WV, (001)-cut slab, parent-cubic {110} orientation, thickness of about 9 Å, with replacement of the outermost vanadium by titanium
functional: r2SCAN
N(E) within ~0.2 eV of EF: 0.969 states/eV per atom

Cu5Au (space group P-62m, hexagonal)
functional: HSE06
N(E) within ~0.2 eV of EF: 0.238 states/eV per atom

AlPd6La2 (space group R-3m, rhombohedral)
functional: HLE17
N(E) within ~0.2 eV of EF: 0.760 states/eV per atom

dicobalt nitride (Co2N), (100)-cut slab, around 8 angstroms thick, outermost cobalt swapped out for copper
functional: PBEsol
N(E) within ~0.2 eV of EF: 0.880 states/eV per atom

Zn4PdPt5 (space group P4/mmm, tetragonal)
functional: BEEF-vdW
N(E) within ~0.2 eV of EF: 0.404 states/eV per atom

GaPtCoTi (space group I-4m2, tetragonal), (100) surface plane, 3.9 Å thick
functional: SCAN+rVV10
N(E) within ~0.2 eV of EF: 0.462 states/eV per atom

Sc2Ir6B (space group Fm-3m)
functional: r2SCAN
N(E) within ~0.2 eV of EF: 0.416 states/eV per atom

BaPt4Al4, (101) film, about 8 Å thick (on the ordered crystal's own axes)
functional: r2SCAN
remark: doubtful
N(E) within ~0.2 eV of EF: 0.393 states/eV per atom

Zn3Cu2Au4 (space group C2/m, monoclinic), (001) surface plane, 5.9 Å thick
functional: r2SCAN
remark: doubtful: the k-mesh, or the interpolation on it, may be too coarse
N(E) within ~0.2 eV of EF: 0.312 states/eV per atom

Nb2Ru (space group I4/mmm), (001) surface, 4.8 Å film
functional: PBEsol
N(E) within ~0.2 eV of EF: 1.431 states/eV per atom

Ta2PtPd4 (space group C2/m), (100) surface, 8.9 Å film
functional: PBEsol+SOC
N(E) within ~0.2 eV of EF: 0.654 states/eV per atom

MnPdSrGe2 (space group I-4m2, tetragonal)
functional: PBEsol
N(E) within ~0.2 eV of EF: 0.513 states/eV per atom
degree of spin polarisation around EF: 18.73 %
VRH shear modulus G: 41.83 GPa
modulus of elasticity (Hill average): 106.7 GPa
elastic tensor component C11: 141.4 GPa
elastic tensor component C12: 33.20 GPa